Calculated properties

compound & space group & theory & remark & mixing enthalpy with respect to Amm2 CaLaRhPt and Amm2 CaLaRhPd [meV atom⁻¹] \\
\hline
Ca3La3Rh3PdPt2 & C2 & r2SCAN+SOC & doubtful: it includes the strain energy of another functional's geometry & -1.556 \\